{"compound": "Ti5Si4", "space_group": "Pnma, No. 62", "method": "r2SCAN meta-GGA", "ρ_calc [g cm⁻³]": 4.30, "energy above the convex hull of competing phases [meV per atom]": -17, "energy of cohesion [eV/atom]": 5.49, "Fermi-level density of states [per eV per atom]": 0.52, "experiment": "Ti5Si4 (tetragonal, P41212): density 4.25 g/cm³"}
{"compound": "Ba2GeAs2", "space_group": "P21/c", "method": "r2SCAN meta-GGA", "ΔEf [eV/atom]": -1.10}
{"compound": "Ti2Cu3", "space_group": "P4/nmm, No. 129", "method": "DFT (PBEsol)", "bulk modulus K [GPa]": 154}
{"compound": "α-SrCN2", "space_group": "Pnma, No. 62", "method": "r²SCAN+rVV10", "magnetic moment per atom [μ_B/atom]": 0.00}
{"compound": "Th3SiBi2", "space_group": "P-3m1, No. 164", "method": "r2SCAN meta-GGA", "atomic volume [Å³/atom]": 32.0}
{"compound": "Sc3CrC4", "space_group": "Immm, No. 71", "method": "the RPA on formation and cohesion (on r²SCAN's orbitals)", "formation energy from exact exchange plus RPA correlation (EXX+RPA) [eV/atom]": -0.53, "cohesive energy in the random-phase approximation [eV/atom]": 6.01}
{"compound": "FeCu2Al4", "space_group": "I4/mmm, No. 139", "method": "r2SCAN meta-GGA", "maximum atomic magnetic moment μ_max [μB]": 1.62, "magnetization [T]": 0.00, "Fermi-level spin polarization magnitude [%]": 0.00, "energy change from FM to the most stable non-FM ordering [meV per magnetic atom]": -75}
{"compound": "LaI4", "space_group": "P-1", "method": "rev-vdW-DF2", "ΔEf [eV/atom]": -1.23}